{"compound": "VMnNi6", "space_group": "P4/mmm", "method": "r2SCAN+rVV10", "volume per atom [Å³ per atom]": 10.9}
{"compound": "Mg2ScAlTe5", "space_group": "P3m1", "method": "r2SCAN+rVV10", "theoretical density [g/cc]": 4.57, "cohesion energy [eV per atom]": 3.60}
{"compound": "Sb2O3", "space_group": "Pccn", "system": "no spin", "method": "r2SCAN+rVV10", "theoretical density [g/cc]": 5.94, "cohesion energy [eV per atom]": 4.28, "lab value": "Sb2O3 (phase not stated): cohesive energy = 4.14 eV per atom (heats of formation); Sb2O3 (valentinite, Pccn): density = 5.76 g/cm³ (298 K)"}
{"compound": "Tl3(CO3)F", "space_group": "P63/m", "method": "hybrid DFT (HSE06)", "calculated E_g (direct) [eV]": 4.00}
{"compound": "S3O4Cl4", "space_group": "P1", "method": "r2SCAN+D3", "total magnetic moment per atom [μ_B/atom]": 0.00}
{"compound": "La2CuPtO6", "space_group": "P21/m", "method": "DFT (r2SCAN)", "formation energy [eV per atom]": -2.27}
{"compound": "CoSc2RuO6", "space_group": "R3", "method": "r2SCAN+U", "volume per atom [Å³ per atom]": 11.1}
{"compound": "ilmenite NaSbO3", "method": "hybrid DFT (HSE06)", "formation energy [eV per atom]": -1.64}